When an O atom (bonded to 3 Ga; 3.15 Å from the defect) at an O vacancy holding two H (charge +2; as one H on metal and a hydroxyl; the missing O was bonded to 3 Ga; nearest metals Ga at 1.8 Å, Ga at 1.9 Å, Ga at 2.3 Å, Ga at 3.0 Å and Ga at 3.7 Å) in amorphous form of Ga$_2$O$_3$ is calculated with LAK on r2SCAN geometries (remark: such values missed their lab check; a learned potential made the glass), the C_Q(¹⁷O) is 4.26 MHz.
When an O atom (in C5H7O2, which has no bond to the surface; bonded to C; accepting 3 H bonds from N; one of 2 alike) of reacted acetylacetone (enol) (split into C5H7O2 (with no bond to the surface) and H (on N)) on NH$_2$/H-terminated GaN(10$\bar{1}$0) (one NH$_2$ on each top-layer Ga, one H on each top-layer N) (1.01 nm⁻² coverage) is calculated with r2SCAN ΔSCF on r2SCAN+rVV10 geometries (remark: not checked against measurements; other products may be lower), the O 1s core-electron binding energy (CEBE) shift referenced to O attached to C in an isolated Hacac molecule is -2.29 eV, the initial-state part of the O 1s shift (relative to O bonded to C in gaseous Hacac) is -0.81 eV and the ΔBE_fs(O 1s) relative to O bonded to C in gas-phase Hacac is -1.48 eV.
We ran r2SCAN on r2SCAN+rVV10 geometries on a free-standing (101) film of 6 cation layers cut from tetragonal (P42/nmc) Hf0.5Zr0.5O2 (indexed on a 3.6 × 3.6 × 5.2 Å cell, Hf and Zr in alternate planes, with 2 H2O taken up on each face, doped with 1 Ge for Hf per 45 Å² cell, dopants in the outermost cation layer at the face with the higher vacuum level before doping) (remark: not checked against measurements) and found that its Ge solution energy with rutile GeO$_2$ as reactant and monoclinic HfO$_2$ as product is -0.051 eV per Ge.
When the aqueous cleavage of the Si-H bond of SiH2(NH2)-H (a cluster model of hydrogen-rich nitride or polysilazane) by HF (3 further explicit waters, etchant at 1 mol/L, associative path) is calculated with LC-ωPBE-D3(BJ)/SMD//B3LYP-D4 (remark: this method missed its lab check), the complexation free energy at 25 °C (reactant complex minus separated reactants) is 5.9 kJ/mol, the Gibbs free energy change at 25 °C from the separated reactants to transition state 1 (Si-F bond-forming step) is 21.8 kJ/mol, the ΔG of the first intermediate (adduct) vs. separated reactants at 25 °C is -46.8 kJ/mol, the Gibbs free energy of TS2 (Si–O bond formation) relative to the separated reactants at 25 °C is 5.0 kJ/mol, the G$_{rel}$ of intermediate 2 (adduct, 25 °C, reference: reactants at infinite separation) is 2.1 kJ/mol and the Gibbs energy of the third transition state relative to the separated reactants (Si-H breaks and 3 H transfers, 25 °C) is 53.2 kJ/mol.
When an O atom (bonded to 4 In; 2.88 Å from the defect) at interstitial H (charge +1; as a hydroxyl; nearest metals Zn at 2.4 Å, Zn at 2.5 Å, Zn at 2.5 Å, In at 2.6 Å and Zn at 2.6 Å) in a-In-Zn-O (cation ratio In:Zn = 1:2) is calculated with r²SCAN (remark: not checked against measurements; a learned potential made the glass; without the cell's charged background, about 0.2 eV higher per unit of positive charge; with the core hole its sign may differ), the initial-state O 1s core-level binding energy shift relative to the O average in the defect-free film is -0.04 eV and the initial-state ΔBE(O 1s) vs. the same atom without the defect is 0.05 eV.
When N replacing O, plus added H, near the interface of an amorphous HfO$_2$ layer on amorphous In$_3$GaZn$_2$O$_8$ (6.4 Å from interface 1 on the amorphous In$_3$GaZn$_2$O$_8$ side) is calculated with HSE06 (remark: one site in one model; includes a wider rearrangement of the stack; the passivant doesn't stay bonded at the defect; its depth differs with its charge; not checked against measurements), the energy required to remove the H atom to a free neutral atom at fixed defect charge +3 is 3.99 eV.
When In on Ge's site next to a vacancy of Ge in diamond-cubic Ge (Fd-3m) (at the measured lattice, charge 0, spin 1/2, about C2h symmetry) is calculated with DD-PBE0 on HSE06 geometries (remark: probably depends on the cell's size; sensitive to the k-mesh), the spin population summed over all Ge atoms is 0.99 electrons and the spin population summed over all In atoms is 0.01 electrons.
When a Zn atom (bonded to 4 O; 2.86 Å from the defect) at interstitial H (charge -1; as H on metal; nearest metals Ga at 1.6 Å, Zn at 2.4 Å, Ga at 2.8 Å, Zn at 2.9 Å and Ga at 3.0 Å) in amorphous 1:4:1 indium-gallium-zinc oxide is calculated with r²SCAN (remark: not checked against measurements; a learned potential made the glass; usually not the lowest form at this charge; without the cell's charged background, about 0.2 eV higher per unit of positive charge; with the core hole its sign may differ), the initial-state Zn 1s core-level binding energy shift relative to the Zn average in the defect-free film is -0.07 eV and the initial-state ΔBE(Zn 1s) vs. the same atom without the defect is 0.05 eV.
When an ordered monolayer of the carboxylic acid C19H38O2 (R-COOH → RCOO* + H*, R = octadecyl, H* on a surface anion) on bare rutile SnO2(110) is calculated with r2SCAN+rVV10 on rev-vdW-DF2 geometries (remark: not checked against measurements; sensitive to the slab's thickness; a small difference, which magnifies errors; at one density or more, not every molecule is bonded to the surface; at one density or more, protons moved, so the layer isn't quite the equation's product), the ΔE$_{rxn}$ per additional molecule for a coverage change from 3.11 to 4.66 nm⁻² (exothermic if negative) is -2.5 eV.
When the product complex of the gas-phase ligand exchange Rh(hfac)(CO)2 + AlCl3 → RhCl(CO)2 + Al(hfac)Cl2 (singlet; hfac: hexafluoroacetylacetonate) is calculated with r2SCAN-D4//ωB97X-D3(BJ) (remark: not checked against measurements), the ΔH_298 with respect to the isolated reactants is -150.6 kJ/mol.
When V_O near the HfO$_2$/GaN(0001) interface (Ga-face (0001) GaN/a-HfO$_2$ interface 1, site 3.7 Å into the HfO$_2$, bonded to 3 Hf) is calculated with HSE06 (remark: one site in one model), the net magnetic moment (spin only) in charge state 0 is 0.00 Bohr magnetons and the minimum Hf–Hf distance across the vacancy (q = 0) is 3.45 Å.
We ran rev-vdW-DF2 on subsurface interstitial N under the Al/Rh-terminated RhAl(110) surface (the most weakly bound atom of an adsorbed layer of 5.3 N atoms/nm² (4 per cell), with the others left on the surface, most stable site 2.15 to 4.3 Å deep) and found that its largest shift in a host atom's position caused by all nitrogen atoms in the cell is 0.64 Å and its total host strain energy E$_{strain}$ from all N atoms in the cell is 2.22 eV.
We ran LAK on r2SCAN geometries on heavily S-doped 4H-SiC (P6_3mc) with 2.78% substitution on the C sublattice (1.3×10²¹ cm⁻³) (q = 0 dopants repeated periodically, hexagonal site bonded to 4 Si, r2SCAN lattice constants of the undoped host, Cₛ site symmetry, spin-orbit omitted) (remark: not checked against measurements; another form is close in energy, and other methods may prefer it; the conduction band edge is ill-defined) and found that its ΔE of the lowest split CBM level (doped minus undoped) is -0.883 eV, its spectral weight of the lowest level of the split conduction band edge is 29 %, its E(2nd-lowest split CBM level, doped) − E$_{CBM}$(undoped) is -0.082 eV, its Bloch spectral weight of the next-to-lowest level of the split CB edge is 47 %, its 3rd-lowest CBM sublevel shift (doped minus undoped) is 0.373 eV and its spectral weight of level 3 (third-lowest in energy) of the split conduction band edge is 18 %.
We ran GGA-PBEsol on an isolated Mn adatom on Cu(110) under 3% biaxial tensile strain (remark: not checked against measurements; the adatom is metastable, as it's lower once it enters or rearranges the surface) and found that its hopping diffusion barrier E$_{hop}$ along the lowest-barrier direction is 0.136 eV, its E$_d$ (hopping, second easiest direction) is 1.232 eV and its energy barrier for the exchange mechanism with a surface atom is 0.243 eV.
When atomic F adsorbed on Al-terminated Al3Ta(110) precovered with 17.2 F per nm² (1.4 nm² cell) is calculated with rev-vdW-DF2 (remark: this method missed its lab check on clean surfaces; the surface itself rearranges; the layer rearranges into a lower form than its reference; the layer has a lower arrangement that the search missed; may include a further rebuilding of the surface; the layer is metastable), the adsorption energy ΔE$_{ads}$ (exothermic negative) is -4.78 eV and the adsorption energy difference from the bare surface (positive if weaker) is 0.81 eV.
When the Co(acac)3* + O* → Co(acac)2* + CH$_3$C(O)$_2$CHC(CH$_3$)O* step on cobalt (0001) (acac: acetylacetonate) is calculated with rev-vdW-DF2 (remark: this method puts whole depositions too far uphill), the reaction energy with each species adsorbed separately is 0.31 eV.
We ran HSE06 on an interstitial Ru atom in α-Al$_2$O$_3$ (charge +1, spin 1/2, about Ci symmetry, nucleus: Al with 6 O at 1.82 to 1.99 Å, 3.73 Å from the atom with the most spin, mean of 2 alike) and found that its e²qQ/h of ²⁷Al is -5.58 MHz, its quadrupolar asymmetry parameter η$_Q$ is 0.44, its local spin population from Voronoi analysis is 0.003 electrons, its atomic s spin population ρ$_s$ (PAW sphere) is 0.001 electrons, its PAW-sphere p spin population of the atom is 0.001 electrons and its d-orbital spin population in the atom's PAW sphere is 0.001 electrons.
We ran RPBE//rev-vdW-DF2 on the reaction [CH3][N]1[SiH]2[N]([CH3])[C]12[CH3]* → cyclo[C(CH3)(NCH3)N(CH3)SiH]* on Ni/Si-terminated NiSi(010) (axes b < a < c) (remark: it probably has a faster way to split; further bonds break past the saddle; the top lies below the separated reactants or products) and found that its transition-state energy referenced to the vapour-phase reactant is -1.19 eV.
When Zr on La's site next to a vacancy of O in hexagonal La2O3 (P-3m1) (charge +2, spin 1/2, on the O site with 4 La at a mean 2.39 Å, about C3v symmetry, nucleus: La with 6 O at 2.36 to 2.65 Å, with the most spin, mean of 3 alike) is calculated with r2SCAN on HSE06 geometries (remark: hardly checked against measurements for such a metal; the orbital term is left out, and may be large; the isotropic part lacks core polarization), the isotropic part of the ¹³⁹La hyperfine tensor is 238 MHz and the anisotropic HF constant b of ¹³⁹La (defined by A∥ = a + 2b) is 24.2 MHz.
When the reaction H2(g) + CH3* → H* + CH4(g) (exchange with a surface group; the molecule's H atom bonds to the surface group's C atom, and the rest of the molecule stays on the surface) at a surface In atom on otherwise bare InP(110) (adjacent P-H group, surface supercell of 1.47 nm²) is calculated with rev-vdW-DF2//r2SCAN+rVV10 (remark: not checked against measurements), the adsorption energy before reaction (negative if bound) is -0.07 eV, the reaction energy from separated reactants to separated products is -0.08 eV, the product-complex energy relative to the separated reactants (products adsorbed, not yet desorbed) is -0.26 eV and the desorption energy of the gaseous product is 0.18 eV.
We ran r²SCAN on InAs (F-43m) with Sn on 6.25% of the As sites (1.1×10²¹ cm⁻³) (periodic array of neutral dopants, at the undoped r2SCAN+rVV10 lattice, no spin-orbit coupling) (remark: the same calculation in HSE06 missed its lab check) and found that its shift of the absorption edge to higher energy is 0.401 eV.
When an orthorhombic (Pca2_1) Hf$_{0.5}$Zr$_{0.5}$O$_2$(001) ferroelectric capacitor with N-terminated VN(111) electrodes at zero bias (single-domain ordered-alloy slab with 8 cation planes, rock-salt-structured VN strained to match it, abrupt contacts, P = 0 for cubic fluorite) is calculated with r2SCAN+rVV10 (remark: the same calculation in HSE06 missed its lab check; an electrode reconstructed; sensitive to spin), the electron barrier height for polarization directed toward the interface is 3.30 eV and the Schottky barrier for holes Φ$_{Bp}$ (P toward the contact) is 1.38 eV.
We ran rev-vdW-DF2 on CH3CHI adsorbed on Ru(0001) precovered with 9.8 O per nm² (1.02 nm² cell) and found that its smallest bond length between C of the adsorbate and Ru of the surface is 2.13 Å, its smallest bond length between I of the adsorbate and Ru of the surface is 2.74 Å, its d(C–H) in the adsorbate is 1.10 Å, its C–C bond length in the adsorbate is 1.51 Å and its d(C–I) in the adsorbate is 2.28 Å.
When substitutional Ir on the Zr site in monoclinic ZrO$_2$ (P2$_1$/c) (charge -3, atom: Zr with 7 O at 2.09 to 2.29 Å and 1 Ir at 2.68 Å, 2.7 Å from the defect) is calculated with r2SCAN ΔSCF (remark: such values missed their lab check, which had only other elements), the Zr 3d core-level shift relative to the perfect crystal is -1.21 eV, the initial-state Zr 3d binding-energy shift with respect to the pristine crystal is -0.91 eV and the final-state term of the Zr 3d CLS (referenced to the defect-free bulk) is -0.30 eV.